{"compound": "bare W(110) surface", "system": "adsorbed product of the step CCTBA → CO* + C11H10Co2O5* (CCTBA dissociates at its Co-C bond), 0.88 nm⁻² coverage", "method": "r2SCAN on r2SCAN+rVV10 geometries", "remark": "the product may have lower forms", "Φ_(surface+adsorbate) [eV]": 4.65}
{"compound": "bare Pt(111) surface", "system": "reacted SiH(NMe2)3 (split into C6H18N3Si (on Pt) and H (on Pt)), 0.94 nm⁻² coverage", "method": "r2SCAN on r2SCAN+rVV10 geometries", "remark": "other products may be lower", "Φ_(surface+adsorbate) [eV]": 3.72}